aluminium antimonide [#59], (100) in-plane biaxial strain of +1.6%; r²SCAN (remark: doubtful: differences from other cells or methods may come from unequal k-meshes, smearings or other settings); wavenumber of the lowest-lying optical phonon at the Brillouin zone centre (negative if imaginary) 139.1 cm-1
ordered Sn<sub>0.125</sub>Ge<sub>0.125</sub>Si<sub>0.75</sub> [#160], (0001) in-plane biaxial strain of +2.4%; SevenNet-0 (machine-learned potential); wavenumber of the lowest-lying optical phonon at the Brillouin zone centre (negative if imaginary) 104.7 cm-1
rock-salt germanium carbide, (001) in-plane biaxial strain of -1.5%; GGA-PBEsol; wavenumber of the lowest-lying optical phonon at the Brillouin zone centre (negative if imaginary) -113.6 cm-1
Mg<sub>2</sub>ScGa<sub>3</sub>O<sub>8</sub> (magnesium scandium gallium oxide) [#166]; SevenNet-l3i5 (machine-learned potential); wavenumber of the lowest-lying optical phonon at the Brillouin zone centre (negative if imaginary) 117.0 cm-1
CdSnGa<sub>4</sub>O<sub>8</sub> (cadmium tin gallium oxide) [#216]; GFN1-xTB (tight binding); wavenumber of the lowest-lying optical phonon at the Brillouin zone centre (negative if imaginary) 69.31 cm-1
cubic perovskite lead metastannate; LAK; wavenumber of the lowest-lying optical phonon at the Brillouin zone centre (negative if imaginary) -103.6 cm-1
2H-SnS2 [P-3m1]; PET-OMAD-S+D3(BJ) (machine-learned potential); wavenumber of the lowest-lying optical phonon at the Brillouin zone centre (negative if imaginary) 211.1 cm-1
IrTe2 [P-3m1]; rev-vdW-DF2; wavenumber of the lowest-lying optical phonon at the Brillouin zone centre (negative if imaginary) 116.8 cm-1
tin(II) selenide, isolated sheet, lattice fixed to that of GeSe; PET-OMat-S (machine-learned potential); wavenumber of the lowest-lying optical phonon at the Brillouin zone centre (negative if imaginary) 25.52 cm-1
yttrium orthotantalate [#115]; GGA-PBEsol; wavenumber of the lowest-lying optical phonon at the Brillouin zone centre (negative if imaginary) -163.2 cm-1; orientationally averaged electronic relative permittivity ε<sub>r</sub>,∞ 5.921; static refractive index n(0) averaged over directions 2.433; n<sub>e</sub> − n<sub>o</sub> -0.264
RhCo<sub>2</sub>Ni intermetallic [#25]; PET-OMat-S (machine-learned potential); wavenumber of the lowest-lying optical phonon at the Brillouin zone centre (negative if imaginary) 126.2 cm-1
ordered Hf<sub>0.5</sub>Zr<sub>0.5</sub>B [#26]; PET-MAD-S 1.6 (machine-learned potential); wavenumber of the lowest-lying optical phonon at the Brillouin zone centre (negative if imaginary) 122.3 cm-1